| compound | symmetry | system | theory | remark | substitutional energy [eV] |
|---|---|---|---|---|---|
| Au5In3 | Cmcm, orthorhombic | In-site Sn (7-fold site), 1 out of 12 | r²SCAN | doubtful: it includes the strain energy of another functional's geometry | 0.28 |
| A15 Mo3Sn | Pm-3n | Bi substituting for Sn, 1 in 8 | SevenNet-0 (machine-learned potential) | - | 2.05 |
| Mg2AuAg | P4/mmm | Cu substituting for Mg, 1 in 16 | GGA-PBEsol | - | 0.93 |
| V7Mo | R-3m | Fe substituting for Mo, 1 in 4 | HSE06 | - | 0.83 |